First-principles data

phonons at Γ and the response to a field (r2SCAN+rVV10) run on BeCdSe2 (I-42d), temperature: 300, bands: hse06, carriers: holes, doping: 19 finished: DC dielectric constant specified in the AMSET settings = 9.3, effective POP energy = 29 meV
phonons at Γ and the response to a field (r2SCAN+rVV10) run on Pt2TlSe3 (P-3m1) finished: DC dielectric constant specified in the AMSET settings = 23.1, effective POP energy = 12 meV
phonons at Γ and the response to a field (r2SCAN) run on CuMg2GaSe4 (I-4), temperature: 600, bands: hse06, carriers: electrons, doping: 19 finished: DC dielectric constant specified in the AMSET settings = 8.4, effective POP energy = 36 meV
phonons at Γ and the response to a field (r2SCAN+rVV10) run on SnPbS2 (P2_1/m), temperature: 600, bands: hse06, carriers: holes, doping: 19 finished: DC dielectric constant specified in the AMSET settings = 32.3, effective POP energy = 30 meV
phonons at Γ and the response to a field (r2SCAN) run on MgCu2SiSe2S2 (Pmn2_1), temperature: 600, bands: hse06, carriers: holes, doping: 19 finished: DC dielectric constant specified in the AMSET settings = 8.6, effective POP energy = 39 meV
phonons at Γ and the response to a field (r2SCAN+rVV10) run on Al4GaSb5 (I-4), temperature: 900, bands: hse06, carriers: holes, doping: 19 finished: DC dielectric constant specified in the AMSET settings = 12.2, effective POP energy = 36 meV
phonons at Γ and the response to a field (r2SCAN+rVV10) run on ZnMg2S3 (Cmc2_1), temperature: 600, bands: hse06, carriers: holes, doping: 19 finished: DC dielectric constant specified in the AMSET settings = 6.9, effective POP energy = 49 meV
phonons at Γ and the response to a field (r2SCAN) run on LiBO2 (I-42d) finished: DC dielectric constant specified in the AMSET settings = 7.7, effective POP energy = 100 meV
phonons at Γ and the response to a field (r2SCAN+rVV10) run on ThBa3Te7 (Imm2), temperature: 300, carriers: electrons, doping: 19 finished: DC dielectric constant specified in the AMSET settings = 14.0, effective POP energy = 15 meV
phonons at Γ and the response to a field (r2SCAN) run on chalcopyrite NaPN2 (I-42d) finished: DC dielectric constant specified in the AMSET settings = 9.3, effective POP energy = 67 meV
phonons at Γ and the response to a field (r2SCAN) run on Cu2Al2Te3S (C2) finished: DC dielectric constant specified in the AMSET settings = 9.9, effective POP energy = 38 meV
phonons at Γ and the response to a field (r2SCAN) run on Li2GeTe3 (Cmc2_1) finished: DC dielectric constant specified in the AMSET settings = 8.9, effective POP energy = 28 meV